Computed values

formula, symmetry, case, theory, ΔE_f [eV]
NiHfP2, P4/nmm, "neutral P interstitial, 32-atom cell, from the pure elements", PET-OMat-S (machine-learned potential), 3.93
Ta5CN4, P-6m2, "neutral Ta-site vacancy (V_Ta) (site 1 of 3), 40-atom cell, from the pure elements", SevenNet-0 (machine-learned potential), 2.09
Al5As3Se3, Pm, "neutral Se-site vacancy (V_Se) (2-fold site), 33-atom cell, from the pure elements", DFT (PBEsol), 2.25
Y-Pt-Cu compound YPt2Cu2, I4/mmm, "neutral Pt-on-Cu antisite defect (Pt_Cu), 25-atom cell, from the pure elements", PET-OMAD-S (machine-learned potential), -0.20